Computed values

According to DFT (r2SCAN), Ca6N2Se3 (No. 167) (temperature: 300 K) has a median free path ℓ of the phonons that carry heat of 24 nm, a median vg (heat carriers) of 3.0 km s⁻¹ and a median lifetime of heat-carrying phonons of 7.1 ps.
At the DFT (r2SCAN) level, La3BeScS7 (P63) (at 600 K) shows a median free path ℓ of the phonons that carry heat of 17 nm, a median vg (heat carriers) of 2.4 km s⁻¹ and a median lifetime of heat-carrying phonons of 6.3 ps.
According to DFT (r2SCAN), In6TeO12 (R-3) (at 300 K) has a median free path ℓ of the phonons that carry heat of 69 nm, a median vg (heat carriers) of 3.1 km s⁻¹ and a median lifetime of heat-carrying phonons of 19 ps.
At the DFT (r2SCAN) level, AlCrS3 (Pnma) (at 600 K) shows a median free path ℓ of the phonons that carry heat of 47 nm, a median vg (heat carriers) of 2.9 km s⁻¹ and a median lifetime of heat-carrying phonons of 15 ps.
At the DFT (r2SCAN) level, Na2PdF4 (No. 14) (temperature: 300 K) shows a median free path ℓ of the phonons that carry heat of 15 nm, a median vg (heat carriers) of 2.1 km s⁻¹ and a median lifetime of heat-carrying phonons of 6.4 ps.
At the DFT (r2SCAN) level, SrMg2N2 (No. 164) (temperature: 600 K) shows a median free path ℓ of the phonons that carry heat of 17 nm, a median vg (heat carriers) of 3.9 km s⁻¹ and a median lifetime of heat-carrying phonons of 4.6 ps.
At the DFT (r2SCAN) level, chromium(III) selenide (Cr2Se3) (No. 163) (temperature: 300 K) shows a median free path ℓ of the phonons that carry heat of 51 nm, a median vg (heat carriers) of 2.4 km s⁻¹ and a median lifetime of heat-carrying phonons of 19 ps.
At the r2SCAN+rVV10 level, Ba2MnSe3 (No. 62) (temperature: 600 K) shows a median free path ℓ of the phonons that carry heat of 11 nm, a median vg (heat carriers) of 1.8 km s⁻¹ and a median lifetime of heat-carrying phonons of 6.1 ps.